Calculated properties

rhombohedral Ni₆Ti₇ (R3̄m), biaxially strained by +0.75% in the (0001) plane
functional: BEEF-vdW
calculated VBM–CBM gap: 0.0 eV

orthorhombic In₃Hf₂Sc (Cmmm)
functional: DFT (PBEsol)
E_form: -0.3 eV atom⁻¹